Calculated properties

diffusion of the pair of substitutional Ti and a vacancy on Ni sites along the (110) twin boundary in MnP-type NiSi; r²SCAN (remark: not checked against measurements); activation energy for migration along [001]: 2.42 eV; activation energy for migration along [1-10]: 2.59 eV; excess migration barrier over bulk for the easiest direction: 0.17 eV; migration barrier in the easiest direction minus the bulk's, plus the segregation energy: -1.17 eV
WC (tungsten carbide) (space group P-6m2, hexagonal), Ge_i migration; RPBE on r²SCAN geometries (remark: not checked against measurements); Em in the (001) plane: 1.46 eV; upper bound on the migration barrier for three-dimensional diffusion: 4.81 eV; formation energy of the highest transition state for Ge migration, referenced to bulk Ge: 10.30 eV; energy of the true interstitial relative to the lowest-energy configuration, in which it occupies a host site: 0.28 eV; activation energy for migration as a true interstitial, with no stop on a host atom's site: 4.41 eV
Ti3SiC2 (space group P63/mmc, hexagonal), Cr diffusion via vacancies, on Si's site, paired with a vacancy of Si; PBEsol on r²SCAN geometries (remark: not checked against measurements; activation energies built on it missed their lab check); Em in the (001) plane: 0.85 eV; highest saddle-point energy for solute jumps, relative to the most stable solute–vacancy pair: 0.69 eV
TiN (titanium nitride) (space group Fm-3m, cubic), Rh_i migration; RPBE on r²SCAN geometries (remark: not checked against measurements); Em (3D): 0.51 eV; formation energy of the highest transition state for Rh migration, referenced to bulk Rh: 9.33 eV
TiSi2 (titanium silicide) (space group Cmcm, orthorhombic), migration of the Si vacancy, self-diffusion, axes a < c < b; optB86b-vdW on r²SCAN geometries (remark: not checked against measurements; activation energies built on it missed their lab check); Em in the (010) plane: 0.71 eV; upper bound on the migration barrier for three-dimensional diffusion: 1.65 eV
RuTi intermetallic (space group Pm-3m, cubic), Zn diffusion via vacancies, on Ru's site, paired with a vacancy of Ru; r²SCAN (remark: not checked against measurements; an upper bound; activation energies built on it missed their lab check); Em (3D): 4.21 eV; highest saddle-point energy for solute jumps, relative to the most stable solute–vacancy pair: 3.54 eV
NiAl intermetallic (space group Pm-3m, cubic), Sb diffusion via vacancies, starting from Sb on Ni's site and a vacancy of Ni, whose lowest pair has Sb moved to Al's site; r²SCAN (remark: not checked against measurements; an upper bound; activation energies built on it missed their lab check); Em (3D): 2.59 eV; highest saddle-point energy for solute jumps, relative to the most stable solute–vacancy pair: 1.42 eV
Ru2Al3 intermetallic (space group I4/mmm, tetragonal), Zr diffusion via vacancies, starting from Zr on Ru's site and a vacancy of Ru, whose lowest pair has Zr moved to Al's site; RPBE on r²SCAN geometries (remark: not checked against measurements; activation energies built on it missed their lab check); Em in the (001) plane: 2.75 eV; upper bound on the migration barrier for three-dimensional diffusion: 6.22 eV; highest saddle-point energy for solute jumps, relative to the most stable solute–vacancy pair: 2.75 eV
Ti2AlC (titanium aluminum carbide) (space group P63/mmc, hexagonal), Rh diffusion via vacancies, on Al's site, paired with a vacancy of Al; optB86b-vdW on r²SCAN geometries (remark: not checked against measurements; activation energies built on it missed their lab check); Em in the (001) plane: 0.84 eV; highest saddle-point energy for solute jumps, relative to the most stable solute–vacancy pair: 0.26 eV
Ni3Si (nickel silicide) (space group Pm-3m, cubic), Pt diffusion via vacancies, on Ni's site, paired with a vacancy of Ni; PBEsol on r²SCAN geometries (remark: not checked against measurements; an upper bound; activation energies built on it missed their lab check); Em (3D): 1.27 eV; highest saddle-point energy for solute jumps, relative to the most stable solute–vacancy pair: 1.07 eV
Si adatom on the WSi2(112) surface terminated by Si atoms (bulk space group C11b), top atoms shifted to the lowest form found in the cut's own cell; r²SCAN (remark: this method missed its lab check on pure metals' adatoms; this form of the face wouldn't be stable in equilibrium); Em (∥ [11-1]): 0.82 eV; barrier height for migration crosswise to [11-1]: 0.61 eV
diffusion of the pair of substitutional Ti and a vacancy on Al sites in bulk L12 Al3Sc; PBEsol (remark: not checked against measurements; not relaxed in its magnetic state); E_mig: 1.09 eV
IrO2 (iridium oxide) (space group P42/mnm, tetragonal), Ga_i migration; RPBE on r²SCAN geometries (remark: not checked against measurements); Em along [001]: 0.29 eV; Em (3D): 1.44 eV; formation energy of the highest transition state for Ga migration, referenced to bulk Ga: 2.54 eV
ScAl intermetallic (space group Pm-3m, cubic), Si diffusion via vacancies, on Al's site, paired with a vacancy of Al; PBEsol on r²SCAN geometries (remark: not checked against measurements; the whole cell distorts, so it may depend on the cell's size; an upper bound; activation energies built on it missed their lab check); Em (3D): 2.66 eV; highest saddle-point energy for solute jumps, relative to the most stable solute–vacancy pair: 2.31 eV
Nb4N3 (niobium nitride) (space group I4/mmm, tetragonal), Re diffusion via vacancies, on Nb's site, paired with a vacancy of Nb; optB86b-vdW on r²SCAN geometries (remark: not checked against measurements; activation energies built on it missed their lab check); Em in the (001) plane: 3.58 eV; upper bound on the migration barrier for three-dimensional diffusion: 4.73 eV; highest saddle-point energy for solute jumps, relative to the most stable solute–vacancy pair: 3.58 eV
Hf (space group P63/mmc), Rh migration by the interstitial mechanism; PBEsol on r²SCAN geometries (remark: not checked against measurements; activation energies built on it missed their lab check); Em along [010]: 0.14 eV; Em in the (001) plane: 0.16 eV; Em (3D): 0.15 eV
Ag (space group Fm-3m, cubic), Ti diffusion via vacancies, on Ag's site, paired with a vacancy of Ag; r²SCAN (remark: not checked against measurements); Em (3D): 0.72 eV; highest saddle-point energy for solute jumps, relative to the most stable solute–vacancy pair: 0.72 eV; solute–vacancy binding energy (positive = attractive): 0.01 eV
ZrSi2 (zirconium silicide) (space group Cmcm, orthorhombic), Cd diffusion via vacancies, on Si's site, paired with a vacancy of Si, axes c < a < b; RPBE on r²SCAN geometries (remark: not checked against measurements; activation energies built on it missed their lab check); Em in the (010) plane: 1.07 eV; upper bound on the migration barrier for three-dimensional diffusion: 2.26 eV; highest saddle-point energy for solute jumps, relative to the most stable solute–vacancy pair: 0.57 eV
MoSi2 (molybdenum silicide) (space group I4/mmm, tetragonal), In diffusion via vacancies, on Si's site, paired with a vacancy of Si; RPBE on r²SCAN geometries (remark: not checked against measurements; activation energies built on it missed their lab check); Em in the (001) plane: 0.80 eV; upper bound on the migration barrier for three-dimensional diffusion: 1.64 eV; highest saddle-point energy for solute jumps, relative to the most stable solute–vacancy pair: 0.36 eV
TiSi (titanium silicide) (space group Pnma, orthorhombic), Sn diffusion via vacancies, on Si's site, paired with a vacancy of Si, axes b < c < a; PBEsol on r²SCAN geometries (remark: not checked against measurements; activation energies built on it missed their lab check); Em along [100]: 3.52 eV; upper bound on the migration barrier for three-dimensional diffusion: 3.73 eV; highest saddle-point energy for solute jumps, relative to the most stable solute–vacancy pair: 2.81 eV
VN (vanadium nitride) (space group P-6m2, hexagonal), Zn_i migration; RPBE on r²SCAN geometries (remark: not checked against measurements); Em (3D): 2.19 eV; formation energy of the highest transition state for Zn migration, referenced to bulk Zn: 11.80 eV
MoP (space group P-6m2), Rh migration by the vacancy mechanism, on Mo's site, paired with a vacancy of Mo; optB86b-vdW on r²SCAN geometries (remark: not checked against measurements; activation energies built on it missed their lab check); Em in the (001) plane: 3.81 eV; upper bound on the migration barrier for three-dimensional diffusion: 5.33 eV; highest saddle-point energy for solute jumps, relative to the most stable solute–vacancy pair: 1.44 eV
Ti2AlN (titanium aluminum nitride) (space group P63/mmc, hexagonal), Sn diffusion via vacancies, on Al's site, paired with a vacancy of Al; optB86b-vdW on r²SCAN geometries (remark: not checked against measurements; activation energies built on it missed their lab check); Em in the (001) plane: 0.71 eV; highest saddle-point energy for solute jumps, relative to the most stable solute–vacancy pair: 0.60 eV
RhSi (space group Pnma), Be migration by the vacancy mechanism, on Si's site, paired with a vacancy of Si, axes b < a < c; r²SCAN (remark: not checked against measurements; activation energies built on it missed their lab check); Em along [010]: 0.79 eV; upper bound on the migration barrier for three-dimensional diffusion: 1.68 eV; highest saddle-point energy for solute jumps, relative to the most stable solute–vacancy pair: 0.79 eV
diffusion of the pair of substitutional Mo and a vacancy on Al sites along the (211) twin boundary in θ-CuAl2; PBEsol (remark: not checked against measurements; a lower path may exist); activation energy for migration along [01-1]: 1.49 eV; migration energy in the plane, orthogonal to [01-1]: 1.49 eV; excess migration barrier over bulk for the easiest direction: 0.19 eV; migration barrier in the easiest direction minus the bulk's, plus the segregation energy: -0.64 eV
RuSi (ruthenium silicide) (space group Pm-3m, cubic), Sb diffusion via vacancies, starting from Sb on Ru's site and a vacancy of Ru, whose lowest pair has Sb moved to Si's site; optB86b-vdW on r²SCAN geometries (remark: not checked against measurements; an upper bound; activation energies built on it missed their lab check); Em (3D): 3.03 eV; highest saddle-point energy for solute jumps, relative to the most stable solute–vacancy pair: 1.06 eV
wurtzite BeO (space group P63mc, hexagonal), Zn_i migration, path: the lowest for long-range travel within one plane, charge +2; r²SCAN (remark: not checked against measurements); E_mig: 1.08 eV; activation volume for migration (positive when the barrier increases with pressure): 0.8 Å³; rate of change of the diffusion barrier with equibiaxial tensile strain in the (001) plane: 13 meV/%; minimum strain derivative of the migration barrier over orientations, uniaxial stress along [100] (tensile strain positive): -2 meV/%; maximum strain derivative of the migration barrier over orientations, uniaxial stress along [100] (tensile strain positive): 15 meV/%
diffusion of the O self-interstitial along the (210) twin boundary in monoclinic HfO2, charge -2; PBEsol (remark: the same calculation in r2SCAN missed its lab check; no finite-size charge correction; the two grains differ in potential); activation energy for migration along [001]: 1.18 eV; migration energy in the plane, orthogonal to [001]: 1.85 eV; excess migration barrier over bulk for the easiest direction: 0.96 eV
RhAl (space group Pm-3m), Nb migration by the vacancy mechanism, on Al's site, paired with a vacancy of Al; PBEsol on r²SCAN geometries (remark: not checked against measurements; activation energies built on it missed their lab check); Em (3D): 3.00 eV; highest saddle-point energy for solute jumps, relative to the most stable solute–vacancy pair: 3.00 eV
HfC (hafnium carbide) (space group Fm-3m, cubic), Y diffusion via vacancies, on Hf's site, paired with a vacancy of Hf; RPBE on r²SCAN geometries (remark: not checked against measurements; a lower path may be missing; activation energies built on it missed their lab check); Em (3D): 4.98 eV; highest saddle-point energy for solute jumps, relative to the most stable solute–vacancy pair: 3.55 eV
TaB2 (tantalum boride) (space group P6/mmm, hexagonal), Ru diffusion via vacancies, on Ta's site, paired with a vacancy of Ta; HSE06 on r²SCAN geometries (remark: not checked against measurements; a hybrid on so coarse a k-mesh is unreliable in a metal; activation energies built on it missed their lab check); Em in the (001) plane: 4.90 eV
TaN (tantalum nitride) (space group P-6m2, hexagonal), Mn diffusion via vacancies, on N's site, paired with a vacancy of N; optB86b-vdW on r²SCAN geometries (remark: not checked against measurements; activation energies built on it missed their lab check); Em in the (001) plane: 3.77 eV; highest saddle-point energy for solute jumps, relative to the most stable solute–vacancy pair: 2.77 eV